r²SCAN gives CaHfV2O8 (space group I-4m2) (at 300 K) a median free path ℓ of the phonons that carry heat of 19 nm, a median group speed of heat-conducting phonon modes of 3.0 km/s and a median relaxation time τ of the heat carriers of 5.0 ps.
r²SCAN predicts that rhombohedral CaBiO3 (space group No. 146) (T/K = 600) has a median free path ℓ of the phonons that carry heat of 23 nm, a median group speed of heat-conducting phonon modes of 2.4 km/s and a median relaxation time τ of the heat carriers of 8.2 ps.